crystal, system, functional, remark, result
Al₂O₃ on InGaZn₄O₇ (both amorphous), In atom (bonded to 6 O at 2.15 to 2.49 Å; 3.1 Å from the defect's centre; 0.7 Å into the amorphous InGaZn4O7 from the interface) at an O vacancy with added 2 F (charge 0; 0.9 Å into the amorphous Al2O3 from the interface) in a stack, HSE06 ΔSCF, atoms' shifts narrowly missed their lab check; one small model of the interface, core-level In 3d binding-energy shift (relative to the same atom without the defect) 0.24 eV
α-quartz SiO2(10-10) with 7.6 vicinal silanols per nm², "band of the O-H stretch of hydrogen-bonded OH bonded to Si (5 modes per cell), 1.3 nm² supercell", DFT-PBEsol, not checked against measurements, "infrared intensity (per cell, field normal to the surface) 5.0 km/mol"
amorphous InGaZnO4, "O atom (of a hydroxyl; neighbours Zn at 2.00 Å (which has 5 O), Zn at 2.07 Å (4 O), In at 2.16 Å (6 O); H at 0.994 Å; 0.99 Å from the defect) at interstitial H (charge +1; as a hydroxyl; nearest metals Zn at 2.3 Å, Zn at 2.4 Å, Zn at 2.5 Å, In at 2.5 Å and In at 2.7 Å), 1 eV broadening, energy scale calibrated to ZnO's measured peak", r2SCAN with half a core hole, such values missed their lab check; a learned potential made the glass, onset of the O K-edge absorption (where the cross-section reaches 0.25 Mb) 534.00 eV; centroid of the O K-edge absorption (over 528 to 548 eV) 540.23 eV; peak energy of the O K-edge absorption (1st of 2 peaks) 537.9 eV; peak energy of the O K-edge absorption (2nd of 2 peaks) 540.9 eV
isolated Si⁰–Sn⁰ atom pair, putative electronic ground state, scalar-relativistic r2SCAN, -, highest occupied orbital energy (0.7 Å apart) -5.33 eV; highest occupied orbital energy (0.8 Å apart) -7.23 eV; highest occupied orbital energy (0.9 Å apart) -7.57 eV; highest occupied orbital energy (1 Å apart) -7.34 eV; highest occupied orbital energy (1.1 Å apart) -7.09 eV; highest occupied orbital energy (1.2 Å apart) -6.89 eV
the reaction Ta((CH3)3CN)(N(CH3)2)3(g) + 3 Al(CH3)3(g) → Al3Ta(s) + CH3C(CH2)CH3(g) + 3 CH3NCH2(g) + 5/4 C2H4(g) + HCN(g) + 3/2 H2(g) + 11/2 CH4(g), -, rev-vdW-DF2, "this method missed its lab check, putting depositions too far uphill", electronic reaction energy 3.72 eV; reaction free energy with each gas at 1 bar (200 °C) -2.16 eV; reaction free energy with each gas at 1 bar (300 °C) -3.25 eV; reaction free energy with each gas at 1 bar (400 °C) -4.33 eV
amorphous Al₂O₃ (7.2 F nm⁻²), "reaction AlH2* + F* + H2(g) → AlH3* + HF(g) at a top Al atom (originally bonded to 2 O and 2 F), surface unit cell of 1.11 nm²", r2SCAN+rVV10, "not checked against measurements; a state may be metastable; one patch of a glass that a learned potential made; the surface is metastable, as it has a lower form", reaction energy of the ligand's uptake 2.60 eV
4H-silicon carbide, "boron at the silicon position paired with boron at the carbon position, most stable configuration of each charge state", DFT-r2SCAN, not checked against measurements, transition level above valence band (0/-1) 1.03 eV; pressure coefficient of the transition level's height above the valence band (0/-1) -7 meV/GPa; pressure coefficient of the transition level's depth below the conduction band (0/-1) 9 meV/GPa
In(CH₃)₃ + HCl → In(CH₃)₂Cl + CH₄ (gas-phase protonolysis), -, transition-state theory with Eckart tunneling on r2SCAN-D4//ωB97X-D3(BJ), the same calculation in ωB97M-V missed its lab check on rates, "log10 of the rate constant in cm³ molecule⁻¹ s⁻¹ (100 °C, high-pressure limit) -12.4; log10 of the rate constant in cm³ molecule⁻¹ s⁻¹ (200 °C, high-pressure limit) -12.6; log10 of the rate constant in cm³ molecule⁻¹ s⁻¹ (300 °C, high-pressure limit) -12.7; log10 of the rate constant in cm³ molecule⁻¹ s⁻¹ (400 °C, high-pressure limit) -12.8"
gas-phase reaction TaCl4(OiPr) → TaCl4 + OiPr, -, PBE0-D3(BJ), not checked against measurements, bond dissociation enthalpy at 298 K 386.9 kJ/mol; reaction entropy at 298 K and 1 bar 183 J/(mol K)
"Pca2₁ ZrO₂ with 3.12% Pb on cation sites, compensated by vacancies on 1.56% of O sites", "stress-free, Zr₃₁PbO₆₃ SQS supercell, one configuration", r2SCAN+rVV10, -, mean Born effective charge of Pb 3.40 e; mean Born effective charge of Zr 5.38 e; mean Born effective charge of O -2.70 e
hydroxylated monoclinic ZrO₂(1̄11) surface (4.5 bridging OH/nm²), "S atom (in CH3O3S; bonded to 3 O and C) of the adsorbed product of the step OH* + MeSO3H → O3SMe* + H2O, adsorbed at an areal density of 0.75/nm²", HSE06 ΔSCF on r2SCAN+rVV10 geometries, "its lab check passed, but had no case like this; the product may have lower forms", "core-level S 2p3/2 binding energy (from the vacuum level of the adsorbate-free surface, calibrated to one measured line) 173.78 eV"
bare (0001) face of ruthenium, "reaction Hf(NO3)4 → HfN4O12* (with its ring open) at a full inhibitor layer of acetic acid (bound by AcOH → C2H3O2* + ½ H2; 7.6 per nm²), less one molecule per cell,, 1.57 nm² surface unit cell", rev-vdW-DF2//r2SCAN+rVV10, not checked against measurements, reaction energy (from the separated reactants to the adsorbed products) -1.72 eV